We ran HSE on B on C's site next to B on C's site in 3C-SiC (F-43m) (3C polytype, charge -1, spin 1/2, about C2v symmetry) and found that its net spin magnetization summed over all B sites is 0.48 electrons, its net spin magnetization summed over all C sites is 0.25 electrons and its net spin magnetization summed over all Si sites is 0.27 electrons. When the H_i-Be_B complex in cubic BN (No. 216) (S = 1/2 center, net charge -1, symmetry ~C3v) is calculated with r²SCAN on HSE06 geometries (remark: this charge is never the stable one), the net spin magnetization summed over all B sites is 0.14 electrons, the net spin magnetization summed over all Be sites is 0.01 electrons, the net spin magnetization summed over all H sites is 0.47 electrons and the net spin magnetization summed over all N sites is 0.39 electrons.